First-principles data

With ωB97X-D3(BJ), we obtain for the reactant complex of the gas-phase ligand exchange Sc(N(CH3)2)3 + Si2H6 → ScH(N(CH3)2)2 + CH3N(CH3)SiH2SiH3 (S = 0) a Si-N internuclear distance for the bond formed in going from reactants to products of 3.22 Å and a Mayer bond order of the Si–N bond formed in the reaction of 0.00.
Calculations on the gas-phase ligand exchange Ni(acac)2 + SiH3N(CH3)2 → Ni(N(CH3)2)(acac) + SiH3OC(CH3)(CHC(CH3)(O)) (acac: acetylacetonate) with ωB97X-D3(BJ) yield a Si–N interatomic distance for the bond undergoing reaction in the second reactant of 1.72 Å, a MBO of the reacting Si–N bond in reactant 2 of 1.11 and a q_Hirshfeld(Si) in reactant 2 of 0.34 e.
With B3LYP-D4/C-PCM, we obtain for TS1 for HF cleavage of the Si-N bond in Si(NH2)F2-NHSiH3, a Si3N4 cluster model, in the presence of HCl in water (3 further explicit waters, etchant at 1 mol/L, its parts already together, associative path; at this point: Si-F forms) a d(Si–N) for the bond to the leaving group of 1.659 Å, an imag. freq. (abs. value) of 50 cm-1, a forming Si–F bond distance of 3.092 Å and an entering group–reaction centre–leaving group angle of 76 deg.
With B3LYP-D4/C-PCM, we obtain for the second intermediate in the aqueous cleavage of the Si-N bond of Si(NH2)3-N(SiH3)2 (a cluster model of silicon nitride) by H2O2 (keeping its O-O bond) (3 further explicit waters, etchant at 1 mol/L, associative path; at this point: adduct) a d(Si–N) for the bond to the leaving group of 1.764 Å, a Si–O bond distance (new bond) of 1.688 Å and a bond angle between the newly attached and departing groups of 113 deg.
Calculations on the first transition state of the Si-N bond-breaking wet-etch reaction of Si(OH)3-NHSi(NH2)3 (SiN_x cluster model) with aqueous OH⁻ (3 further explicit waters, etchant at 1 mol/L, associative path; at this point: Si-O forms) with B3LYP-D4/C-PCM yield a d(Si–N) for the bond to the leaving group of 1.724 Å, an imag. freq. (abs. value) of 199 cm-1, a forming Si–O bond distance of 2.318 Å and an entering group–reaction centre–leaving group angle of 80 deg.
Calculations on the third transition state in the aqueous cleavage of the Si-N bond of Si(NHSiH3)2F-NHSiH3 (a cluster model of silicon nitride) by water (helped by acetic acid) (3 further explicit waters, etchant at 1 mol/L, associative path; at this point: H transfer) with B3LYP-D4/C-PCM yield a d(Si–N) for the bond to the leaving group of 1.871 Å and an imag. freq. (abs. value) of 700 cm-1.
With B3LYP-D4/C-PCM, we obtain for the third transition state in the aqueous cleavage of the Si-N bond of Si(OH)3-NHSiH3 (a cluster model of silicon nitride) by F⁻ (2 further explicit waters, etchant at 1 mol/L, associative path; at this point: H transfer) a d(Si–N) for the bond to the leaving group of 2.076 Å and an imag. freq. (abs. value) of 698 cm-1.
With ωB97X-D3(BJ), we obtain for the product complex of the gas-phase ligand exchange Ta(N(CH3)2)5 + Si2H6 → TaH(N(CH3)2)4 + CH3N(CH3)SiH2SiH3 (S = 0) a Si-N internuclear distance for the bond formed in going from reactants to products of 1.79 Å and a Mayer bond order of the Si–N bond formed in the reaction of 0.91.
With B3LYP-D4/C-PCM, we obtain for the third intermediate in the aqueous cleavage of the Si-N bond of Si(OSiH3)2(NH2)-NHSiH3 (a cluster model of silicon oxynitride) by water (helped by NH3) (3 further explicit waters, etchant at 1 mol/L, associative path; at this point: adduct) a d(Si–N) for the bond to the leaving group of 1.739 Å.
Calculations on the intermediate in aqueous HF cleavage of the Si-N bond of Si(OH)3-NHSiH3, a Si3N4 cluster model (6 further explicit waters, etchant at 1 mol/L, associative path; at this point: adduct) with B3LYP-D4/C-PCM yield a d(Si–N) for the bond to the leaving group of 1.999 Å, a Si–F bond distance (new bond) of 1.702 Å and a bond angle between the newly attached and departing groups of 178 deg.
Calculations on the first intermediate in the aqueous cleavage of the Si-N bond of Si(CH3)(NH2)2-NHSiH3 (a cluster model of SiCN) by HF with H3PO4 (3 further explicit waters, etchant at 1 mol/L, its parts already together, associative path; at this point: adduct) with B3LYP-D4/C-PCM yield a d(Si–N) for the bond to the leaving group of 1.744 Å, a Si–F bond distance (new bond) of 1.743 Å and a bond angle between the newly attached and departing groups of 89 deg.
With B3LYP-D4/C-PCM, we obtain for the first intermediate in the aqueous cleavage of the Si-N bond of Si(NHSiH3)2(OH)-NHSiH3 (a cluster model of silicon nitride) by HO2⁻ (keeping its O-O bond) (3 further explicit waters, etchant at 1 mol/L, associative path; at this point: adduct) a d(Si–N) for the bond to the leaving group of 1.774 Å.
Calculations on the transition state of the gas-phase silylation Sc(Me-amd)Cp2 + Si2H6 → Sc(SiH3)Cp2 + SiH3N(C(CH3)(NCH3))(CH3) (singlet path; Me-amd: N,N'-dimethylacetamidinate) with ωB97X-D3(BJ) yield a forming Si–N bond length of 1.79 Å and a Si–N Mayer bond order (forming bond) of 0.91.
With B3LYP-D4/C-PCM, we obtain for the second transition state in the aqueous cleavage of the Si-N bond of Si(NHSiH3)2(NH2)-NHSiH3 (a cluster model of silicon nitride) by F⁻ with NH4⁺ (3 further explicit waters, etchant at 1 mol/L, its parts already together, associative path; at this point: H transfer) a d(Si–N) for the bond to the leaving group of 1.774 Å and an imag. freq. (abs. value) of 784 cm-1.
With B3LYP-D4/C-PCM, we obtain for the intermediate in aqueous H3PO4 cleavage of the Si-N bond of Si(OH)3-NHSiH3, a Si3N4 cluster model (4 further explicit waters, etchant at 1 mol/L, associative path; at this point: adduct) a d(Si–N) for the bond to the leaving group of 1.980 Å.
Calculations on the third intermediate in the aqueous cleavage of the Si-N bond of Si(NH2)F2-NHSiH3 (a cluster model of silicon nitride) by two HF (3 further explicit waters, etchant at 1 mol/L, its parts already together, associative path; at this point: adduct) with B3LYP-D4/C-PCM yield a d(Si–N) for the bond to the leaving group of 1.917 Å.
Calculations on the fifth intermediate in the aqueous cleavage of the Si-N bond of Si(CH3)(NH2)2-NHSiH3 (a cluster model of SiCN) by H2F3⁻ (3 further explicit waters, etchant at 1 mol/L, associative path; at this point: adduct) with B3LYP-D4/C-PCM yield a d(Si–N) for the bond to the leaving group of 2.062 Å.
With B3LYP-D4/C-PCM, we obtain for the second intermediate in the aqueous cleavage of the Si-N bond of Si(OSiH3)2(NH2)-NHSiH3 (a cluster model of silicon oxynitride) by HF2⁻ with NH4⁺ (3 further explicit waters, etchant at 1 mol/L, its parts already together, associative path; at this point: adduct) a d(Si–N) for the bond to the leaving group of 1.797 Å.